Calculated properties

tetragonal CdBeS$_2$ [I$\bar{4}$2d, #122], interstitial sulfur
functional: r2SCAN with HSE06 band edges
zero-phonon line (ZPL) for electron capture at q = +1: 2.78 eV
relaxation energy E$_{rel}$ (electron capture, initial charge +1): 0.57 eV
average vibrational quantum for electron capture by a centre of charge +1: 35 meV
classical barrier for electron capture by multiphonon emission at a center of charge +1: 2.14 eV
peak photon energy emitted if electron capture by the +1 charge state is radiative: 2.21 eV
full width at half maximum of the emission band at room temperature for electron capture at charge +1: 0.43 eV

rocksalt rubidium chloride, cation–anion Schottky pair
functional: RPA+ on HSE06's orbitals
formation energy at infinite separation (fully ionized defects): 2.36 eV

CuAsSe [Pbcn], neutral Cu vacancy, site 8d at 0.17 0.48 0.31, Cu-rich
functional: r2SCAN
unrelaxed defect formation energy: 0.07 eV

B-tantalum(V) oxide, phosphorus interstitial
functional: r2SCAN with HSE06 band edges
remark: further charges may be stable
(5+/3+) charge transition level above the VBM: 2.98 eV
(5+/3+) charge transition level below the CBM: 1.71 eV
(3+/-) charge transition level above the VBM: 3.94 eV
(3+/-) charge transition level below the CBM: 0.75 eV
(-/3-) charge transition level above the VBM: 4.55 eV
(-/3-) charge transition level below the CBM: 0.14 eV